First-principles data

crystal, space group, system, theory, ΔHf [eV per atom], lab value
P4N3Cl11, P1, -, r2SCAN, -0.71, -
cubic MgPt3S4, #223, without spin polarization, r2SCAN, -0.66, -
rhombohedral Mn6RhAl3, #166, -, r2SCAN, -0.33, -
cubic ScMnNi4, #216, -, r2SCAN, -0.38, -
hexagonal CsMnI3, #194, -, r2SCAN+U+rVV10, -1.26, -
monoclinic SbPO4, #11, -, PBE, -1.86, -
monoclinic RbNaSn2, #14, -, r2SCAN, -0.30, -
orthorhombic AlCr3S6, #33, -, r2SCAN, -1.02, -
cubic PdF2, #229, -, r2SCAN, -1.27, PdF2 (phase not stated): formation enthalpy -112 kcal/mol (298 K)
tetragonal Rb2Na4Te3, #139, -, r2SCAN, -1.18, -
Cs2PdO2, Cmcm, -, PBE, -0.91, -
tetragonal AcScSb, #139, -, r2SCAN+rVV10, -0.97, -